DFT results

Fe2Ge (space group P-62m); r2SCAN; enthalpy of formation 0.04 eV atom⁻¹
Co3SnO6 (space group P2/m); r2SCAN; enthalpy of formation -1.34 eV atom⁻¹
enargite-type copper thiophosphate; HSE06+D3; enthalpy of formation -0.39 eV atom⁻¹
YHf2N2 (space group Immm); r2SCAN; enthalpy of formation -1.57 eV atom⁻¹